Simulation summary

formula	space group	system	theory	result
sigma-AlTa2	-	at 300 K	r2SCAN	median group velocity v_g of the heat carriers in the direction of maximum thermal conductivity 1.8 km s⁻¹; κ-weighted median phonon lifetime for transport along the most conductive direction 48 ps
Cu2K3O4	Cmcm	at 600 K	r2SCAN	median group velocity v_g of the heat carriers in the direction of maximum thermal conductivity 2.1 km s⁻¹; κ-weighted median phonon lifetime for transport along the most conductive direction 0.76 ps
BaCuTe3Y	Cmcm	at 300 K	r2SCAN+rVV10	median group velocity v_g of the heat carriers in the direction of maximum thermal conductivity 1.4 km s⁻¹; κ-weighted median phonon lifetime for transport along the most conductive direction 10 ps
calcium metavanadate	C2/m	at 300 K	r2SCAN	v_median of heat carriers along the axis of smallest κ 1.8 km s⁻¹; median relaxation time of heat-carrying phonons along the lowest-κ direction 2.7 ps
lithium zinc germanate	Pmn21	at 300 K	r2SCAN	median group velocity v_g of the heat carriers in the direction of maximum thermal conductivity 2.5 km s⁻¹; κ-weighted median phonon lifetime for transport along the most conductive direction 17 ps
Bi2Se4Sr	R-3m	at 300 K	r2SCAN+rVV10	v_median of heat carriers along the axis of smallest κ 0.85 km s⁻¹; median relaxation time of heat-carrying phonons along the lowest-κ direction 50 ps
FeLiO6Si2 clinopyroxene	P21/c	at 300 K	r2SCAN+U	v_median of heat carriers along the axis of smallest κ 2.6 km s⁻¹; median relaxation time of heat-carrying phonons along the lowest-κ direction 5.5 ps
zirconium nitride chloride	R-3m	at 600 K	r2SCAN+rVV10	v_median of heat carriers along the axis of smallest κ 1.7 km s⁻¹; median relaxation time of heat-carrying phonons along the lowest-κ direction 32 ps